Simulation summary

Task: estimate the r2SCAN+rVV10//rev-vdW-DF2 result for the reaction NH3* → NH2* + H* on Mo(110) precovered with 1.1 C6H6 per nm² (1.75 nm² cell) (remark: not checked against measurements).
Answer: surface reaction energy ΔE, each adsorbate in its own cell -0.96 eV

Task: estimate the scalar-relativistic Hartree-Fock result for an isolated pair of neutral In and Sb atoms (lowest electronic state found, spin-unrestricted) (remark: unlike r2SCAN's).
Answer: net unpaired electron count at an internuclear distance of 0.35 Å 2, net unpaired electron count at an internuclear distance of 0.4 Å 2, net unpaired electron count at an internuclear distance of 0.45 Å 2, net unpaired electron count at an internuclear distance of 0.6 Å 4, net unpaired electron count at an internuclear distance of 0.9 Å 2 and net unpaired electron count at an internuclear distance of 2 Å 2

Task: estimate the r2SCAN result for an O atom (bonded to 1 In and 2 Zn; 3.37 Å from the defect) at an O vacancy (charge +2; the missing O was bonded to 1 In and 2 Zn; nearest metals In at 2.3 Å, Zn at 2.5 Å, Zn at 2.8 Å, Ga at 3.2 Å and Ga at 3.4 Å) in InGaZnO<sub>4</sub> in a low-density amorphous state at 4.75 g/cm³ (remark: such values missed their lab check; a learned potential made the glass).
Answer: ¹⁷O NMR quadrupolar coupling parameter C_Q 5.96 MHz and electric-field-gradient (EFG) asymmetry η 0.14

Q: What does r2SCAN-D4//PBE0-D3(BJ) give for the gas-phase reaction HfCl3(NC4H8) → HfCl3 + NC4H8 (NC4H8: pyrrolidino) (remark: not checked against measurements)?
A: The enthalpy of bond dissociation at 298 K is 374.6 kJ mol⁻¹.

Task: estimate the r2SCAN result for an O atom (bonded to 4 Zn; 2.87 Å from the defect) at interstitial H (charge +1; as a hydroxyl; nearest metals Zn at 2.4 Å, Zn at 2.5 Å, Zn at 2.6 Å, Zn at 2.8 Å and Zn at 2.9 Å) in amorphous mixed oxide of indium, gallium and zinc in the atomic proportions 1:3:6 (remark: not checked against measurements; a learned potential made the glass; includes a lasting rearrangement of the glass; without the cell's charged background, about 0.2 eV higher per unit of positive charge; with the core hole its sign may differ).
Answer: O 1s XPS binding energy shift (initial-state approximation) referenced to the mean of all O sites in the defect-free film 0.07 eV and initial-state contribution to the O 1s binding energy shift, referenced to the same atom with no defect present -0.43 eV

Q: What does dielectric-dependent range-separated hybrid r2SCAN give for OH on Se's site in free-standing monolayer GaSe?
A: The ground-state charge for electron chemical potential at midgap is 1 e, the most positive thermodynamically stable charge is 1 e and the lowest stable charge state is -1 e.

Q: What does rev-vdW-DF2 give for the AlH(CH<sub>3</sub>)<sub>2</sub> adsorbate on the Al/Rh-terminated RhAl(110) facet (remark: a bond is so stretched that an adsorbate may be little more than its pieces)?
A: The adsorption-induced change in zero-point energy is 0.01 eV, the q<sub>ads</sub> (Bader) is 0.34 e, the adsorbate-induced work function change, one adsorbate per 1.01 nm² is -0.01 eV and the top harmonic vibrational frequency of the adsorbed species is 2985 1/cm.

Q: What does B2GP-PLYP-D3(BJ)//ωB97X-D3(BJ) give for gaseous ZrS (name: zirconium monosulfide) (remark: not checked against measurements; a ground state's spin is unsure; not a one-electron transition, so may not be a spectrum's first strong band)?
A: The VIE is 6.82 eV.

Task: estimate the RPBE//rev-vdW-DF2 result for Cu(P(CH3)3)(acac) adsorbed on Al-terminated θ-CuAl2(001) (acac: acetylacetonate) (remark: the same calculation in rev-vdW-DF2 missed its lab check on binding energies; a bond is so stretched that an adsorbate may be little more than its pieces).
Answer: adsorption Gibbs free energy ΔG<sub>ads</sub>(T, p) at T = 200 °C and p = 10 Pa, harmonic approximation -0.16 eV, adsorption Gibbs free energy ΔG<sub>ads</sub>(T, p) at T = 300 °C and p = 10 Pa, harmonic approximation 0.18 eV and adsorption Gibbs free energy ΔG<sub>ads</sub>(T, p) at T = 400 °C and p = 10 Pa, harmonic approximation 0.51 eV

Task: estimate the r2SCAN+rVV10 result for a C atom (in CH3; bonded to 3 H, and to 2 Rh of the surface; one of 2 alike) of reacted SiMe3(NHSiMe3) (split into C4H13NSi2 (on Rh) and 2 × CH3 (on Rh)) on bare Rh(111) slab (coverage 1.01 per nm²) (remark: other products may be lower).
Answer: minimum C–H bond length 1.09 Å, largest bond length d(C–H) 1.17 Å, shortest C–Rh bond length to the surface 2.14 Å, C-Rh bond length to surface (max) 2.26 Å and height h above the top non-H atom of the adsorbate-free slab 1.9 Å

Task: estimate the RPBE//PBE0-D3(BJ) result for the gas-phase reaction Si(CH3)3(N(C(CH3)(NCH3))(CH3)) → CH3NC(CH3)NCH2 + SiH(CH3)3 (remark: the same calculation in ωB97M-V missed its lab check on main-group barriers).
Answer: one-step enthalpy of activation, 298 K 277.2 kJ mol⁻¹

Task: estimate the transition-state theory on r2SCAN+rVV10 result for the reaction [C6H6N]* + HfCp2Cl2 → Cl* + [C6H6N]Hf(C5H5)2Cl (HfCp2Cl2 = dichlorobis(cyclopentadienyl)hafnium) at a full inhibitor layer of aniline (bound by aniline → C6H6N* + ½ H2; 5.4 per nm²), less one molecule per cell, on Cu(111) (clean surface) (1.48 nm² cell, gas at 10 Pa) (remark: not checked against measurements; a surface atom is drawn up, over an unknown barrier; with estimated vibrations).
Answer: −k<sub>B</sub> d ln k<sub>des</sub>/d(1/T) of the gaseous product at 250 °C 1.13 eV, log10 of the prefactor of desorption of the gaseous product in s⁻¹ at 250 °C 18.7 and log10 of the first-order rate constant for desorption of the gaseous product in s⁻¹ at 250 °C 7.8